Computed values

HSE06-D3(BJ)//r2SCAN+rVV10 gives the etch step (*Si)2(*SiH)SiH + HCl(g) → (*Si)(*SiH)SiHCl + *SiH (HCl breaking the Si-Si back bond; biaxially strained by -2%) on Si(100)-(2×1), with one H on each dimer atom (1.14 nm² cell) (remark: its k-points omit Γ, so the gap may be too wide) a theoretical gap of the thin slab with its surface states (before the step) of 2.11 eV, a highest occupied level of the slab (before the step, relative to vacuum) of -5.29 eV, a lowest unoccupied level of the slab (before the step, relative to vacuum) of -3.18 eV, a theoretical gap of the thin slab with its surface states (after the step, with any gaseous product gone) of 2.11 eV, a highest occupied level of the slab (after the step, with any gaseous product gone, relative to vacuum) of -5.54 eV and a lowest unoccupied level of the slab (after the step, with any gaseous product gone, relative to vacuum) of -3.43 eV.